DFT results

rVV10 gives ordered SrPb<sub>2</sub>I<sub>5.5</sub>Br<sub>0.5</sub> (Pm) a cell volume per atom of 42.8 Å³/atom.
MACE-MPA-0 (machine-learned potential) predicts that V<sub>3</sub>Ir<sub>2</sub> (Fmmm) has a cell volume per atom of 13.4 Å³/atom.